DFT results

1. BaScRhO6 (P312): MACE-MPA-0 (machine-learned potential) bulk modulus K 66 GPa
2. y-Y2Si2O7, (010) biaxial strain, ε∥ = +1%, ε⊥ = 0: HSE06 calculated Eg 6.98 eV